DFT results

r²SCAN run on HfV₃Al₁₂ in P4₂/mnm finished: cell volume per atom = 15.1 Å3/atom